Relaxed structures from a DFT study of N2 adsorbed on Ru(0001) precovered with 2.9 PF3 per nm²

They can include metastable forms and reference structures, such as a clean host or a free molecule. Learned potentials proposed many of the starting structures, and made any amorphous part.

A slab (F9N2P3Ru64), relaxed in rev-vdW-DF2 with the first 32 atoms held:
78
Lattice="10.8425 0 0 -5.4212 9.3898 0 0 0 22.5" pbc="T T F"
Ru 0 1.565 6
Ru 2.711 1.565 6
Ru 5.421 1.565 6
Ru 8.132 1.565 6
Ru -1.355 3.912 6
Ru 1.355 3.912 6
Ru 4.066 3.912 6
Ru 6.777 3.912 6
Ru -2.711 6.26 6
Ru 0 6.26 6
Ru 2.711 6.26 6
Ru 5.421 6.26 6
Ru -4.066 8.607 6
Ru -1.355 8.607 6
Ru 1.355 8.607 6
Ru 4.066 8.607 6
Ru 1.355 0.783 8.138
Ru 4.066 0.783 8.138
Ru 6.777 0.783 8.138
Ru 9.487 0.783 8.138
Ru 0 3.13 8.138
Ru 2.711 3.13 8.138
Ru 5.421 3.13 8.138
Ru 8.132 3.13 8.138
Ru -1.355 5.477 8.138
Ru 1.355 5.477 8.138
Ru 4.066 5.477 8.138
Ru 6.777 5.477 8.138
Ru -2.711 7.825 8.138
Ru 0 7.825 8.138
Ru 2.711 7.825 8.138
Ru 5.421 7.825 8.138
Ru 1.346 3.917 10.25
Ru 4.057 8.612 10.247
Ru 0.011 1.56 10.271
Ru 2.72 1.555 10.269
Ru 5.412 1.571 10.25
Ru 8.146 1.561 10.268
Ru -1.348 3.908 10.279
Ru 4.078 3.91 10.269
Ru 6.786 3.905 10.273
Ru -2.715 6.263 10.26
Ru 0.009 6.256 10.278
Ru 2.72 6.254 10.272
Ru 5.432 6.25 10.266
Ru -4.054 8.604 10.267
Ru -1.343 8.602 10.274
Ru 1.362 8.598 10.267
Ru 1.358 0.78 12.323
Ru 4.055 0.761 12.326
Ru 9.501 0.803 12.323
Ru -0.009 3.098 12.321
Ru 8.134 3.124 12.321
Ru 5.436 3.151 12.326
Ru 1.377 5.501 12.321
Ru 4.073 5.473 12.323
Ru 6.76 5.451 12.321
Ru 0.007 7.829 12.322
Ru 2.7 7.801 12.323
Ru -2.695 7.852 12.321
Ru 6.773 0.785 12.438
Ru 2.703 3.133 12.437
Ru -1.359 5.482 12.432
Ru 5.416 7.826 12.436
N -1.349 5.466 14.414
P 6.776 0.778 14.639
P 2.66 3.153 14.639
P 5.467 7.81 14.637
F 5.41 0.803 15.441
F 2.327 1.827 15.437
F 7.494 1.943 15.436
F 1.645 4.101 15.405
F 4.534 6.821 15.447
F -4.024 7.462 15.389
F 2.012 8.958 15.423
F 3.955 3.558 15.452
N -1.337 5.453 15.532
F 5.125 9.123 15.452

A slab (F9N2P3Ru64), relaxed in rev-vdW-DF2 with the first 32 atoms held:
78
Lattice="10.8425 0 0 -5.4212 9.3898 0 0 0 22.5" pbc="T T F"
Ru 0 1.565 6
Ru 2.711 1.565 6
Ru 5.421 1.565 6
Ru 8.132 1.565 6
Ru -1.355 3.912 6
Ru 1.355 3.912 6
Ru 4.066 3.912 6
Ru 6.777 3.912 6
Ru -2.711 6.26 6
Ru 0 6.26 6
Ru 2.711 6.26 6
Ru 5.421 6.26 6
Ru -4.066 8.607 6
Ru -1.355 8.607 6
Ru 1.355 8.607 6
Ru 4.066 8.607 6
Ru 1.355 0.783 8.138
Ru 4.066 0.783 8.138
Ru 6.777 0.783 8.138
Ru 9.487 0.783 8.138
Ru 0 3.13 8.138
Ru 2.711 3.13 8.138
Ru 5.421 3.13 8.138
Ru 8.132 3.13 8.138
Ru -1.355 5.477 8.138
Ru 1.355 5.477 8.138
Ru 4.066 5.477 8.138
Ru 6.777 5.477 8.138
Ru -2.711 7.825 8.138
Ru 0 7.825 8.138
Ru 2.711 7.825 8.138
Ru 5.421 7.825 8.138
Ru 4.087 8.612 10.248
Ru 0.002 1.566 10.267
Ru 2.732 1.569 10.25
Ru 5.429 1.557 10.268
Ru 8.134 1.557 10.274
Ru -1.348 3.908 10.278
Ru 1.357 3.904 10.275
Ru 4.067 3.912 10.27
Ru 6.797 3.918 10.25
Ru -2.704 6.257 10.279
Ru 0.017 6.262 10.259
Ru 2.717 6.252 10.266
Ru 5.425 6.25 10.273
Ru -4.061 8.598 10.267
Ru -1.354 8.601 10.275
Ru 1.356 8.605 10.267
Ru 4.083 0.757 12.325
Ru 6.775 0.779 12.322
Ru 9.481 0.804 12.323
Ru 0.006 3.123 12.32
Ru 8.146 3.097 12.321
Ru 2.707 3.15 12.326
Ru 1.376 5.448 12.32
Ru 4.068 5.477 12.321
Ru 6.763 5.501 12.322
Ru -2.712 7.826 12.318
Ru 5.438 7.799 12.323
Ru -0.006 7.852 12.321
Ru 1.365 0.785 12.442
Ru 5.434 3.136 12.439
Ru -1.343 5.48 12.435
Ru 2.721 7.83 12.439
N -1.361 5.484 14.418
P 1.356 0.792 14.643
P 5.465 3.147 14.642
P 2.671 7.799 14.64
F -0.021 0.781 15.427
F 5.147 1.821 15.444
F 2.02 1.989 15.44
F 6.798 3.527 15.413
F 4.495 4.105 15.446
F 1.651 6.841 15.387
F -3.373 9.004 15.444
F 2.327 9.116 15.448
N -1.377 5.484 15.536
F 3.959 7.39 15.461

A slab (F9N2P3Ru64), relaxed in rev-vdW-DF2 with the first 32 atoms held:
78
Lattice="10.8425 0 0 -5.4212 9.3898 0 0 0 22.5" pbc="T T F"
Ru 0 1.565 6
Ru 2.711 1.565 6
Ru 5.421 1.565 6
Ru 8.132 1.565 6
Ru -1.355 3.912 6
Ru 1.355 3.912 6
Ru 4.066 3.912 6
Ru 6.777 3.912 6
Ru -2.711 6.26 6
Ru 0 6.26 6
Ru 2.711 6.26 6
Ru 5.421 6.26 6
Ru -4.066 8.607 6
Ru -1.355 8.607 6
Ru 1.355 8.607 6
Ru 4.066 8.607 6
Ru 1.355 0.783 8.138
Ru 4.066 0.783 8.138
Ru 6.777 0.783 8.138
Ru 9.487 0.783 8.138
Ru 0 3.13 8.138
Ru 2.711 3.13 8.138
Ru 5.421 3.13 8.138
Ru 8.132 3.13 8.138
Ru -1.355 5.477 8.138
Ru 1.355 5.477 8.138
Ru 4.066 5.477 8.138
Ru 6.777 5.477 8.138
Ru -2.711 7.825 8.138
Ru 0 7.825 8.138
Ru 2.711 7.825 8.138
Ru 5.421 7.825 8.138
Ru -1.347 3.892 10.25
Ru 4.073 3.893 10.247
Ru 0.007 1.561 10.279
Ru 2.712 1.565 10.268
Ru 5.433 1.562 10.267
Ru 8.137 1.561 10.279
Ru 1.361 3.915 10.273
Ru 6.785 3.914 10.274
Ru -2.709 6.258 10.27
Ru 0.011 6.259 10.268
Ru 2.713 6.258 10.267
Ru 5.431 6.261 10.266
Ru -4.056 8.609 10.275
Ru -1.349 8.587 10.25
Ru 1.363 8.611 10.276
Ru 4.072 8.591 10.259
Ru 1.362 0.782 12.319
Ru 6.773 0.781 12.319
Ru 0.037 3.135 12.321
Ru 2.69 3.124 12.323
Ru 5.453 3.129 12.323
Ru 8.106 3.129 12.321
Ru 1.359 5.476 12.321
Ru 6.779 5.48 12.321
Ru -2.732 7.819 12.326
Ru 0.029 7.822 12.325
Ru 2.684 7.816 12.321
Ru 5.457 7.821 12.32
Ru 4.068 0.772 12.443
Ru 9.488 0.77 12.435
Ru -1.352 5.464 12.439
Ru 4.07 5.466 12.439
N 9.492 0.783 14.418
P 4.073 0.788 14.643
P -1.363 5.426 14.642
P 4.056 5.516 14.64
F 2.707 0.826 15.443
F 4.789 1.968 15.421
F -1.696 4.078 15.408
F -0.05 5.789 15.448
F -2.356 6.359 15.446
F 3.703 6.867 15.393
F -0.682 8.986 15.447
N 9.496 0.795 15.536
F 3.074 4.578 15.452
F 5.372 5.18 15.451
